| Compound | Symmetry | Theory | Elastic constant C13 [GPa] | Elastic constant C33 [GPa] | Elastic constant C44 [GPa] | Poisson's ratio (Hill average) | Longitudinal speed of sound in a polycrystal [km/s] | Transverse speed of sound in a polycrystal [km/s] |
|---|---|---|---|---|---|---|---|---|
| rhombohedral calcium cadmium oxide (CaCdO2) | R-3m | r2SCAN | 86.34 | 203.6 | 54.42 | 0.301 | 6.091 | 3.249 |
| trigonal rubidium lanthanum selenide (RbLaSe2) | P-3m1 | PBEsol | 16.25 | 60.11 | 13.42 | 0.281 | 3.426 | 1.892 |